Computed values

the gas-phase dissociative ionization e⁻ + TeOF → TeF⁺ + O + 2 e⁻ was studied in B2GP-PLYP-D3(BJ)//ωB97X-D3(BJ) (remark: not checked against measurements), where its thermodynamic energy threshold E_thr at 0 K equals 12.96 eV. the dissociative attachment process e + RhF2Cl → F + RhFCl⁻ in the gas phase was studied in ωB97M-V//ωB97X-D3(BJ) (remark: not checked against measurements), where its thermodynamic energy threshold E_thr at 0 K equals -0.20 eV. An O atom (bonded to 1 In, 1 Ga and 1 Zn; to 1 In, 1 Ga and 2 Zn without the defect; 2.42 Å from the defect) at an O vacancy holding one H (charge +1; as H on metal; the missing O was bonded to 3 In and 1 Ga; nearest metals In at 2.2 Å, Ga at 2.3 Å, In at 2.3 Å, In at 2.7 Å and Ga at 3.6 Å) in amorphous InGaZnO4 was studied in LAK on r²SCAN geometries (remark: such values missed their lab check; a learned potential made the glass), where its ¹⁷O QCC (C_Q) equals 5.02 MHz. Within DFT-HSE06, V_O–H complex near the a-Al2O3/a-InGa3Zn2O8 interface (in the amorphous InGa3Zn2O8, 2.6 Å away from interface 1) (remark: one site in one model; the passivant doesn't stay bonded at the defect) is found to have a total spin moment in charge state +2 of 1 μ_B, a distance from the H atom to its nearest bonded neighbor, O, in the +2 charge state of 0.966 Å, an intrinsic atomic orbital (IAO) partial charge of H in charge state +2 of 0.39 e and a largest atomic Hirshfeld spin population, on Ga, charge state +2 of 0.36 μ_B. Within r²SCAN-D4//ωB97X-D3(BJ), gaseous BCl(NH2)2 (name: diaminochloroborane) (remark: not checked against measurements) is found to have an AIE of 9.26 eV. Within rev-vdW-DF2, the reaction Cu(iPr-amd)* → Cu* + iPr-amd* on Al-terminated θ-CuAl2(001) precovered with 21.9 Cu per nm² (1.83 nm² cell, iPr-amd: N,N'-diisopropylacetamidinate) (remark: this method missed its lab check on clean surfaces' barriers; the surface itself rearranges; the layer rearranges into a lower form than its reference; the saddle has no imaginary mode on a rigid slab; counts from the reactant's rearranged layer; the layer is metastable) is found to have an activation energy from the adsorbed reactant of 0.21 eV. the splitting of surface-bound CH3CH(CH3)OH into surface-bound CH3CH(CH3)O and H on the ruthenium (0001) surface already carrying 1.9 ethylcyclopentadienyl ligands per square nanometer (supercell area of 1.59 nm²) was studied in optB88-vdW//rev-vdW-DF2 (remark: the same calculation in rev-vdW-DF2 missed its lab check on clean surfaces' barriers; the clean surface's cell may differ in width), where its transition-state energy relative to that on the clean surface, both referenced to the gas phase equals -0.18 eV. The In_Si–N_Si pair in diamond cubic Si (charge 0, atom: Si with 1 N at 1.91 Å and 3 Si at 2.38 to 2.43 Å, 1.9 Å from the defect) was studied in r²SCAN ΔSCF (remark: such values missed their lab check; one k-point can split like atoms by about 0.3 eV; the frozen core may make Si's shifts 10 to 20% too large), where its Si 2p BE shift vs. pristine crystal equals 1.13 eV, its initial-state term of ΔEB(Si 2p) (defective minus perfect crystal) equals 1.10 eV and its final-state contribution to the Si 2p core-level shift relative to the perfect crystal equals 0.03 eV. Within HSE06-D3(BJ)//r²SCAN+rVV10, the reaction Ru(dmbd)(CO)3 → RuC9H10O3(NH2)* (in which the surface's Si-N bond parts, with what it took from the surface in brackets; Ru(dmbd)(CO)3 = tricarbonyl(2,3-dimethylbutadiene)ruthenium) on NH2/NH-terminated amorphous Si3N4 (4.3 NH2/nm², 4.3 NH/nm²) (surface cell area 1.16 nm²) (remark: r2SCAN+rVV10 missed its lab check on barriers; its edge-sharing tetrahedra may be unusually reactive; one patch of a glass that a learned potential made; the slab has a lower form) is found to have an activation barrier relative to the adsorbed state of 1.79 eV and a saddle-point energy relative to the isolated reactants of 0.91 eV. Within LAK on r²SCAN geometries, an O atom (bonded to 3 In and 1 Zn; to 3 In and 2 Zn without the defect; 3.57 Å from the defect) at interstitial H (charge -1; as a hydroxyl; nearest metals Zn at 2.3 Å, In at 2.5 Å, In at 2.6 Å, In at 2.8 Å and In at 2.8 Å) in amorphous InZnO_x (In/Zn = 1/1) (remark: such values missed their lab check; a learned potential made the glass; metals trap two of the electrons, and in HSE06 such forms are almost never as stable as charge +1; includes a lasting rearrangement of the glass) is found to have a ¹⁷O QCC (C_Q) of 2.41 MHz. Within DFT-PBEsol, ZnO (wurtzite), Ca content 8.33% of cation sites ((0001)-oriented film at +2% biaxial strain, single Zn44Ca4O48 special quasirandom structure) (remark: not checked against measurements) is found to have a piezoelectric coupling coefficient kt^2 of 16.7 %. cyclo[C(CH2CH3)CH2CH2CH2CH2] adsorbed on Al/Co-terminated CoAl(110) was studied in rev-vdW-DF2 (remark: this method missed its lab check; some starts fell apart, so it may be short-lived), where its formation energy with CH4(g) and H2(g) as reference states equals 5.00 eV.